compound & space group & method & compression modulus [GPa] \\
\hline
mercury zinc sulfide (Hg$_{2}$Zn$_{3}$S$_{5}$) & #44 & PET-OMat-S (machine-learned potential) & 59 \\